Computed values

Task: estimate the WC result for MgCoO3 in R-3 (remark: doubtful: it includes the strain energy of another functional's geometry).
Answer: formation energy -1.76 eV/atom

Task: estimate the GGA-PBEsol result for the (101) face of Y5Sn3 in I4/mcm (8.1 Å thick film).
Answer: WF 3.39 eV

Task: estimate the optB86b-vdW result for the (010) face of SrMg5In2 in Immm (13.0 Å thick film) (remark: doubtful: it includes the strain energy of another functional's geometry).
Answer: E_surf 0.72 J/m2

Q: What does GGA-PBEsol give for Pb substituting for Pt in PtN2 in Pa-3 (1 in 16)?
A: The theoretical max. energy gap near E_F is 1.268 eV and the theoretical energy gap between occupied and unoccupied states is 1.268 eV.

Task: estimate the r²SCAN result for HgGeSe in P3m1 (remark: doubtful: it includes the strain energy of another functional's geometry).
Answer: formation energy -0.05 eV/atom

Task: estimate the r²SCAN result for the (100) surface of YTiGe in I4/mmm (4.0 Å film).
Answer: mean density of states in a window of roughly ±0.2 eV centred on E_F 0.637 states/eV per atom, spin polarization near the Fermi level 54.59 % and max. atomic spin moment m_s 1.204 μ_B

Task: estimate the HSE03 result for Rh2Pd3 in R-3m.
Answer: mean density of states in a window of roughly ±0.2 eV centred on E_F 1.232 states/eV per atom

Task: estimate the GGA-PBEsol result for a thin film exposing the (11-20) face of TaNi2P2 (ca. 15 Å thick, in the ordered crystal's own setting, outermost Ni sites occupied by Pt).
Answer: mean nearest-neighbour distance 2.253 angstrom, vertical height h between the lowest and highest atoms 13.25 angstrom and nearest-neighbour distance from a substitution site to the rest of the slab 2.299 angstrom